Calculated properties

| formula | symmetry | system | theory | remark | result |
|---|---|---|---|---|---|
| PdCu5 | C2/m | - | SCAN | - | DOS within ~0.2 eV of EF 0.291 states/eV per atom |
| hexagonal ZrN | P6_3/mmc, No. 194 | +1.6% equibiaxial strain in (0001), other strain components zero | WC | - | DOS within ~0.2 eV of EF 0.263 states/eV per atom |
| Ge2SbGaTe5 | P3m1 | - | DFT-PBEsol | - | DOS within ~0.2 eV of EF 0.283 states/eV per atom |
| hexagonal MoBiI | P-6m2, No. 187 | - | DFT (LDA) | - | DOS within ~0.2 eV of EF 1.173 states/eV per atom |
| cubic LiZn | Pm-3m, No. 221 | - | PW91 | - | DOS within ~0.2 eV of EF 0.301 states/eV per atom |
| rhombohedral Ta3W2C5 | R-3m, No. 166 | +3% equibiaxial strain in (0001), other strain components zero | DFT-PBEsol | doubtful | DOS within ~0.2 eV of EF 0.377 states/eV per atom |
| trigonal Sn2PbSi | P3m1, No. 156 | lattice fixed to that of Sn2GeSi | DFT-PBE | - | DOS within ~0.2 eV of EF 0.154 states/eV per atom |
| rhombohedral NiRu | R-3m, No. 166 | +3.6% equibiaxial strain in (0001), other strain components zero | DFT-r2SCAN | - | DOS within ~0.2 eV of EF 1.517 states/eV per atom; average Fermi velocity 3.019 10⁵ m/s; strain energy 57.98 meV atom⁻¹; average of the two in-plane principal stresses (tension taken as positive) 19.32 GPa |
| orthorhombic Ta2VSi6 | C222, No. 21 | +3% (001) biaxial strain | SCAN | - | DOS within ~0.2 eV of EF 0.372 states/eV per atom |
| tetragonal Sr2ZrNbO6 | P4/mmm, No. 123 | P = 16 GPa | revPBE | - | DOS within ~0.2 eV of EF 0.201 states/eV per atom |
| tetragonal TiNbO4 | I-4m2, No. 119 | - | AM05 | - | DOS within ~0.2 eV of EF 0.598 states/eV per atom; near-EF spin polarization 51.82 %; largest atomic spin magnetic moment 0.373 Bohr magnetons |
| orthorhombic CoCu | Cmme, No. 67 | - | DFT-PBEsol | - | DOS within ~0.2 eV of EF 0.850 states/eV per atom; average Fermi velocity 3.576 10⁵ m/s; near-EF spin polarization -63.12 %; largest atomic spin magnetic moment 1.766 Bohr magnetons |